Calculated properties

gas-phase reaction TaI5 → TaI4 + I
functional: r2SCAN+rVV10//PBE0-D3(BJ)
remark: not checked against measurements
enthalpy change for the reaction at 298 K: 190.1 kJ/mol

the gas-phase reaction Pt(CH3)3Cp → Pt(cyclo[CCHCHCHCH])(CH3)2 + CH4
functional: ωB97M-V//PBE0-D3(BJ)
remark: not checked against measurements
enthalpy change for the reaction at 298 K: 192.9 kJ/mol